{"compound": "Ba2Pt3O8", "space_group": "C2/m, no. 12", "method": "HSE06", "calculated band-gap energy [eV]": 2.48}
{"compound": "Sr(N3)Br", "space_group": "P21/m", "method": "r2SCAN", "enthalpy of formation [eV per atom]": -0.89}
{"compound": "Mg2NiGa8", "space_group": "P4/mmm, no. 123", "method": "r2SCAN", "shear elastic modulus [GPa]": 21.1, "Young's modulus [GPa]": 57.5, "Poisson ratio": 0.36, "density [g cm⁻³]": 5.99, "incompressibility K [GPa]": 70.3, "universal anisotropic index": 0.38}
{"compound": "Mn2Fe", "space_group": "Cm", "method": "r2SCAN", "net magnetic moment μ [μB/atom]": 0.00}
{"compound": "SrAu2Zn3", "space_group": "P6/mmm, no. 191", "method": "r2SCAN", "calculated band gap with SOC [eV]": 0.00}
{"compound": "CaNi5P3", "space_group": "Cmcm, no. 63", "method": "r2SCAN", "hyperbolic window width [eV]": 0.00, "average imaginary part of the interband relative permittivity (800–2500 nm)": 34}
{"compound": "Y4SiSbTe2", "space_group": "P2/m", "method": "r2SCAN+rVV10", "spectral reflectance R(λ) at 450 nm [%]": 31, "spectral reflectance R(λ) at 550 nm [%]": 37, "spectral reflectance R(λ) at 633 nm [%]": 37, "spectral reflectance R(λ) at 650 nm [%]": 37}
{"compound": "C26H20N4O18Tb2", "space_group": "P-1", "method": "r2SCAN+rVV10", "CBM effective mass [m_e]": 8.40}
{"compound": "GaF3", "space_group": "Fd-3m, no. 227", "measured": "GaF3 (R-3c): refractive index 1.457 (at 589 nm)", "method": "r2SCAN shifted to the HSE06 gap", "long-wavelength limit of the optical refractive index n_∞": 1.35, "optical permittivity ε_opt": 1.81, "index of refraction n for 589 nm light": 1.35, "Abbe coefficient": 98, "photon energy at which the direct absorption coefficient reaches 1 μm⁻¹ [eV]": 8.38, "calculated offset of the absorption onset above the band gap [eV]": 0.45}
{"compound": "CaLuAl3O7", "space_group": "P2_1, no. 4", "method": "r2SCAN", "avg. Bader vol. (Ca) [Å^3]": 12.7, "avg. Bader vol. (Lu) [Å^3]": 12.3, "avg. Bader vol. (Al) [Å^3]": 3.4, "avg. Bader vol. (O) [Å^3]": 15.9}
{"compound": "BaCuFeF7", "space_group": "Cc, no. 9", "method": "r2SCAN+U", "n-type DOS effective mass [m_e]": 18, "effective DOS N_c (T = 300 K) [per cm³]": 1.9e+21, "energy separation to the next conduction band of the same spin [eV]": 0.00, "density of states effective mass of holes [m_e]": 25, "VB effective density of states at 300 K [per cm³]": 3.2e+21, "ΔE to next VB (same spin) [eV]": 0.00}
{"compound": "KTiSnCl6", "space_group": "C2/c, no. 15", "method": "r2SCAN+U+rVV10 shifted to the HSE06 gap", "real part of the refractive index for E ∥ c at 589 nm": 1.84, "RI at 589 nm (along a)": 1.97, "b-axis refractive index at 589 nm": 2.05}